First-principles data

We ran DFT-r2SCAN on a neutral sodium vacancy defect in Na4Li3Ag2Mg3Te8 (#1) (Na-rich growth conditions) and found that its formation enthalpy is 2.2 eV.

When a neutral oxygen vacancy defect in Mg2HfTiO6 (#146) (O-rich growth conditions) is calculated with r2SCAN+U, the formation enthalpy is 6.6 eV.

When a neutral oxygen vacancy defect in Li3Mg2Cr3Si4O16 (#12) (O-rich growth conditions) is calculated with r2SCAN+U, the formation enthalpy is 5.6 eV.

We ran DFT-r2SCAN on a neutral nitrogen vacancy defect in Sr3Al2N4 (#52) (N-rich growth conditions) and found that its formation enthalpy is 3.9 eV.

When a neutral oxygen vacancy defect in O3-LiCrO2 (O-rich growth conditions) is calculated with DFT-r2SCAN, the formation enthalpy is 5.4 eV.

When a neutral gallium vacancy defect in Ca3Ga2V3O12 (#230) (Ga-rich growth conditions) is calculated with DFT-r2SCAN, the formation enthalpy is 1.6 eV.

We ran r2SCAN+rVV10 on a neutral tellurium vacancy defect in HgMo2Te4 (#164) (Te-rich growth conditions) and found that its formation enthalpy is 2.8 eV.

When a neutral lutetium vacancy defect in Lu8O11 (#9) (Lu-rich growth conditions) is calculated with DFT-r2SCAN, the formation enthalpy is 4.3 eV.